Crystal	System	Method	Remark	Result
lone Ru adatom at a square-microfaceted A step on Rh(111)	-	transition-state theory on PBEsol	the same calculation in r2SCAN+rVV10 missed its lab check on barriers; functionals disagree on its spin; the prefactor is assumed, and may be tenfold off	Γ$_{ex}$ per path for step descent at 25 °C 1.4e+08 s⁻¹; Γ$_{ex}$ per path for step descent at 100 °C 1.1e+09 s⁻¹; Γ$_{ex}$ per path for step descent at 250 °C 1.2e+10 s⁻¹; Γ$_{ex}$ per path for step descent at 400 °C 4.3e+10 s⁻¹
S–I pair (neutral atoms, isolated)	lowest-lying state found, measured from the free-atom dissociation limit	scalar-relativistic MP2	not checked against measurements	interaction energy ΔE$_{int}$ at 1.6 Å 10.87 eV; interaction energy ΔE$_{int}$ at 1.8 Å 2.236 eV; interaction energy ΔE$_{int}$ at 2 Å -1.184 eV; interaction energy ΔE$_{int}$ at 2.2 Å -2.210 eV
gas-phase dissociation dmp⁻ → (CH3)2NCH2CH2CH⁻ + H	parent molecule: 3-dimethylaminopropyl radical	ωB97M-V//ωB97X-D3(BJ)	not checked against measurements	fragmentation energy at 0 K 4.00 eV
clean C54-TiSi$_2$(001)	reaction Hf(NMe2)4 → C8H23HfN4* + H* (by C-H scission; Hf(NMe2)4 = tetrakis(dimethylamido)hafnium) at a full inhibitor layer of butanal (bound by butanal → C4H7O* + H*; 3.8 per nm²), less one molecule per cell,, supercell area of 1.57 nm²	rev-vdW-DF2//r²SCAN+rVV10	not checked against measurements; the inhibitors move aside, over an unknown barrier; the slab has a lower form	E$_{TS}$ relative to the separated reactants 0.32 eV; reaction barrier from the adsorbed state 1.22 eV; E$_{TS}$(inhibited) − E$_{TS}$(uninhibited), each at its best site 2.58 eV
gas-phase dissociative electron attachment e⁻ + 4-CF3C6H4NH2 → C6H6N⁻ (SMILES Nc1cc[c]cc1) + CF3	parent molecule: 4-(trifluoromethyl)aniline	ωB97M-V//ωB97X-D3(BJ)	not checked against measurements	0 K thermochemical limit for the reaction 3.92 eV
Al:Hf$_{0.5}$Zr$_{0.5}$O$_2$ in the antipolar Pbca phase, 6.25 cation% Al, with compensating V_O on 1.56% of O sites	+3% biaxial strain relative to the polar phase's (111) plane, lowest-energy orientation for this phase, one Hf$_{15}$Zr$_{15}$Al$_2$O$_{63}$ SQS cell	DFT-LDA	not checked against measurements	total energy referenced to the monoclinic film 37.3 meV per formula unit
stack of monoclinic HfO2(010) between Mo(110) electrodes	-	HSE	one small model of the interface	Bader charge transfer to the electrode per interface area, in electrons gained -1.84 per nm²
O vacancy near the amorphous Al$_2$O$_3$/amorphous InGaZn$_4$O$_7$ interface	d = 2.1 Å from interface 2 into a-Al$_2$O$_3$, local coordination 3 × Al, E$_F$ = E$_V$ (a-InGaZn$_4$O$_7$), μ ref. O$_2$ molecule	HSE	one site in one model; a nearby site is lower; a lower state of another sort isn't counted; a lower structure may be missing; not checked against measurements	formation energy of the defect with charge q = +2 0.12 eV
gaseous RhF6	-	ωB97X-D3(BJ)	-	permanent electric dipole moment (μ) 0.00 D
CH$_2$ adsorbed on the clean Si-Co-Si-terminated CoSi$_2$(111) surface	undissociated, 0.91 molecules/nm²	r²SCAN+rVV10	-	energy cost of deforming the surface to its adsorbed geometry 0.13 eV; adsorbate deformation energy 0.20 eV; adsorbate-surface interaction energy E$_{int}$ at the adsorbed geometry -4.68 eV; change in nonlocal dispersion energy on adsorption -0.14 eV; change in zero-point vibrational energy on adsorption 0.21 eV; maximum harmonic frequency of the adsorbate 3146 cm-1
gas-phase reaction ZrF2(OH)2 → ZrF(OH)2 + F	-	ωB97M(2)//PBE0-D3(BJ)	not checked against measurements	enthalpy of bond dissociation at 298 K 645.0 kJ mol⁻¹
(Zn, Si) co-doped layered hexagonal AlN with 8.33% Zn and 8.33% Si on the cation sites, layers held flat	-2% biaxial strain relative to the wurtzite phase's (0001) plane, one Al$_{40}$Zn$_4$Si$_4$N$_{48}$ SQS cell	HSE06 on r²SCAN+rVV10 geometries	not checked against measurements	energy difference from the wurtzite film, E − E$_{film}$(wurtzite) 608.6 meV per formula unit
amorphous HfO$_2$ surface bearing 6.7 OH groups per nm²	reaction O-H* + WF6 → O-WF5* + HF, supercell area of 1.19 nm²	r²SCAN+rVV10	this method missed its lab check on barriers; a higher saddle may lie on the way; a lower path may exist; includes a rearrangement of the surface; one patch of a glass that a learned potential made	reaction barrier from the adsorbed state 1.21 eV
amorphous oxide with a metal composition of In:Ga:Zn = 1:2:1	In atom (bonded to 7 O at 2.08 to 2.60 Å), quenched sample no. 2, free of defects	LAK on r²SCAN geometries	such values missed their lab check, which had only other elements; a learned potential made the glass	¹¹⁵In nuclear quadrupole coupling constant (C_Q) 174 MHz
beta-silicon nitride	interstitial carbon atom, charge +1, spin 1/2, about C1 symmetry, nucleus: C with 2 N at 1.36 to 1.50 Å and 1 Si at 1.82 Å, part of the defect and with the most spin	r²SCAN on HSE06 geometries	-	site spin magnetisation (Voronoi-cell integration) 0.675 electrons
the gas-phase reaction cyclo[CH(SiI3)CHCHCHCH] → cyclo[C(SiI2)CHCHCHCH] + HI	-	RPBE//PBE0-D3(BJ)	not checked against measurements	enthalpy change for the reaction at 298 K 199.1 kJ mol⁻¹
wurtzite GaN with 12.5% Sr and 12.5% Zr on the cation sublattice	σ = 0, single SQS configuration, Ga$_{36}$Sr$_6$Zr$_6$N$_{48}$	r²SCAN+rVV10	not checked against measurements	static dielectric constant in the c-plane, strain-clamped 11.92; clamped static relative permittivity along the c axis 13.48
dissociation of adsorbed Ni(CH$_2$CHCH$_2$) into adsorbed Ni(CH$_2$CCH$_2$) and an adsorbed H atom on Ni-terminated δ-Ni$_2$Si(100) (axes b < a < c)	-	optB88-vdW//rev-vdW-DF2	this method puts whole depositions too far uphill	reaction energy at infinite separation of the adsorbed species 0.75 eV
the gas-phase reaction HfCp2Cl2 + H2O → HfCpCl2(OH) + CpH	-	CCSD(T)//PBE0-D3(BJ)	not checked against measurements; the barrier from the reactants' complex may be much higher	one-step activation enthalpy at 298 K relative to the separated reactants 87.4 kJ mol⁻¹
amorphous oxide with a metal composition of In:Ga:Zn = 2:1:3	Zn atom (bonded to 4 O; 2.59 Å from the defect) at interstitial H (charge -1; as a hydroxyl; nearest metals Ga at 2.4 Å, Zn at 2.5 Å, Zn at 2.5 Å, In at 2.5 Å and Zn at 2.6 Å)	r²SCAN	such values missed their lab check; a learned potential made the glass; it may ionize in a larger cell; metals trap two of the electrons, and in HSE06 such forms are almost never as stable as charge +1; includes a lasting rearrangement of the glass	zinc-67 quadrupolar coupling C_Q -25.7 MHz; quadrupolar asymmetry 0.36
monoclinic (P21/c) Hf0.5Zr0.5O2 with Al on 3.12% of the cation sites, Y on 3.12% of the cation sites and compensating vacancies on 1.56% of the O sites	stress-free, one quasi-random Hf15Zr15AlYO63 cell	r²SCAN+rVV10	-	effective coordination number of Y 6.7; average length of bonds to Y 2.254 Å; effective coordination number of O 3.4; average length of bonds to O 2.126 Å
gaseous TiCl3	name: titanium trichloride	ωB97M-V//ωB97X-D3(BJ)	not checked against measurements	first adiabatic ionization energy 9.18 eV; EA_v 1.68 eV; adiabatic EA 2.18 eV; anion vertical electron detachment energy (VEDE) 2.64 eV
Pt(acac)2 adsorbed on hydroxylated α-Al$_2$O$_3$(0001), with 15.3 bridging OH per nm²	undissociated, 0.73 molecules/nm²	ωB97M-V//r²SCAN+rVV10	not checked against measurements	ΔE$_{ads}$ (negative means binding) -1.72 eV
Zr(NMe2)4 adsorbed on bare Si0.5Ge0.5(100), with buckled dimers (p(2×2))	coverage 0.82 per nm², intact	RPBE-D3//r²SCAN+rVV10	the same calculation in r2SCAN+rVV10 missed its lab check; one random arrangement of the alloy	ΔE$_{ads}$ (negative means binding) -3.23 eV